When a missing O atom paired with a C-for-Al substitution (V$_{O}$–C$_{Al}$) in alpha-Al$_2$O$_3$ (C1-symmetric defect with net charge +1) is calculated with RPBE at r2SCAN's lattice, the average C–O bond length over 2 bonds to the defect C is 1.345 Å.
When a missing Si atom paired with a F-for-O substitution (V$_{Si}$–F$_{O}$) in sinoite (N$_2$OSi$_2$) (net charge -3 e) is calculated with r2SCAN, the Si Bader charge (mean of 2 atoms, 3.3 Å from defect centre) is 3.11 e, the Bader atomic charge at a single N site (distance to defect centre: 3.3 Å) is -2.31 e, the Bader atomic charge at a single Si site (distance to defect centre: 3.4 Å) is 3.11 e, the Bader atomic charge at a single N site (distance to defect centre: 3.5 Å) is -2.31 e, the Bader atomic charge at a single Si site (distance to defect centre: 3.6 Å) is 3.10 e and the Bader atomic charge at a single Si site (distance to defect centre: 3.7 Å) is 3.12 e.
When a free-standing (110) slab, 0.67 nm thick, of Mo in Im-3m, cubic (conduction along [001] at 300 K, 3 atomic planes thick) is calculated with r2SCAN (remark: not checked against measurements), the ballistic conductance per unit width at E − E$_F$ = -0.2 eV is 14.4 G₀/nm, the ballistic conductance per unit width at E − E$_F$ = -0.1 eV is 13.1 G₀/nm, the ballistic conductance per unit width at E − E$_F$ = +0.1 eV is 13.6 G₀/nm and the ballistic conductance per unit width at E − E$_F$ = +0.2 eV is 14.1 G₀/nm.
When diffusion of interstitial H in C54 Si$_2$Ti in Fddd, orthorhombic (path: the lowest for long-range travel along one line) is calculated with PBEsol (remark: a rival form or path lies close; not checked against measurements), the migration volume (positive if pressure raises the barrier) is 0.9 Å^3, the biaxial strain sensitivity of the activation energy for migration, (001) plane, tension positive is -33 meV/% and the strain derivative of the migration barrier for uniaxial stress along [100] (tensile strain positive) is -28 meV/%.